DFT results

Calculations on Pb2Mg2SSe3 (space group P4mm) (+3% biaxial strain in the (110) plane) with DFT (r2SCAN) yield a m_e* of 0.40 m_e.
Calculations on TaAg₃SSe₃ (space group #160) (+1% (11-20) biaxial strain) with hybrid DFT (HSE06) yield a m_e* of 0.52 m_e.
With GLLB-SC, we obtain for Ga₂SrTe₄ (space group #66) a m_e* of 0.25 m_e.
With DFT-PBEsol, we obtain for Sb4Ta2O11 (space group P-1) (-1.5% biaxial strain in the (001) plane) a m_e* of 0.96 m_e.
With mBJ, we obtain for HAlTeO₅ (space group #15) a m_e* of 0.67 m_e.
With DFT (r2SCAN), we obtain for CaLaCuS3 (space group Cmcm) a m_e* of 0.91 m_e.
With hybrid DFT (HSE06), we obtain for ScHgCsF₆ (space group #149) (using the CsHgGaF₆ cell parameters) a m_e* of 0.85 m_e.
Calculations on Hf₃Sr₄O₁₀ (space group #139) with mBJ yield a m_e* of 0.59 m_e.
With DFT (r2SCAN), we obtain for TiCdCu₂Te₄ (space group #121) a m_e* of 0.77 m_e.
With MS2, we obtain for palmierite-type Nb₂Ba₃O₈ (remark: doubtful) a m_e* of 1.37 m_e.
With rVV10, we obtain for C4H4GaI3N2 (space group P-1) (+0.8% biaxial strain in the (001) plane) (remark: doubtful) a m_e* of 4.75 m_e.
Calculations on Sr2TeI2 (space group P-3m1) with r2SCAN+D3(BJ) yield a m_e* of 0.50 m_e.
Calculations on Bi₂TeO₆ (space group #41) (-0.75% (001) biaxial strain) with DFT-PBEsol yield a m_e* of 0.46 m_e.
With DFT-PBEsol, we obtain for CrRbSe₂O₈ (space group #147) (using the RbCrS₂O₈ cell parameters) (remark: doubtful) a m_e* of 3.07 m_e.
With HSE06+D3(BJ), we obtain for C₆F₄I₂ (space group #14) a m_e* of 0.70 m_e.
Calculations on Mg2ZnBN3 (space group P63/mmc) with hybrid DFT (HSE06) yield a m_e* of 0.28 m_e.
Calculations on HgPbBaO₂Cl₂ (space group #8) (using the BaPbHgO₂Br₂ cell parameters) with DFT (r2SCAN) yield a m_e* of 0.89 m_e.
With DFT (r2SCAN), we obtain for NbScSr₂O₆ (space group #12) (remark: doubtful) a m_e* of 0.75 m_e.
With hybrid DFT (HSE06), we obtain for BiLiBa (space group #194) (applied [0001]–[1-100] shear of +1.8%) (remark: doubtful) a m_e* of 0.34 m_e.
Calculations on Sn₃Mg₄GeAs₈ (space group #1) (ε_[001] = -1%, uniaxial) with DFT (r2SCAN) yield a m_e* of 0.10 m_e.
Calculations on AlSiO₃ (space group #162) (ε_[1-100] = +1%, uniaxial) with hybrid DFT (HSE06) (remark: doubtful) yield a m_e* of 1.10 m_e.
Calculations on ZnMg₃STeSe₂ (space group #38) with DFT-PBEsol yield a m_e* of 0.17 m_e.
Calculations on Cd2TaN3 (space group C2/m) with hybrid DFT (HSE06) (remark: doubtful) yield a m_e* of 0.81 m_e.
Calculations on LaLu2NbO7 (space group Cmcm) with DFT (r2SCAN) (remark: doubtful) yield a m_e* of 1.98 m_e.
Calculations on tricopper phosphide (space group #221) with hybrid DFT (HSE06) yield a m_e* of 0.30 m_e.
Calculations on ZrGeO4 (space group P4/nbm) with hybrid DFT (HSE06) yield a m_e* of 1.12 m_e.
Calculations on ZnLaGeI (space group #166) with r2SCAN+D3(BJ) yield a m_e* of 0.57 m_e.
Calculations on C2H4N4 (space group P21/c) with r2SCAN+D3(BJ) (remark: doubtful) yield a m_e* of 1.02 m_e.
With DFT (r2SCAN), we obtain for a sheet of NbSe2Cl2 (-2% uniaxial strain in its plane, at right angles to a shortest lattice vector) a m_e* of 1.21 m_e.
With TPSS, we obtain for WMoCd₂O₈ (space group #82) a m_e* of 0.83 m_e.
Calculations on TiCs₂Cl₄IBr (space group #107) with BEEF-vdW (remark: doubtful) yield a m_e* of 2.81 m_e.
Calculations on orthorhombic zinc germanium dinitride (space group #33) (ε_[100] = +1.5%, uniaxial) with mBJ yield a m_e* of 0.25 m_e.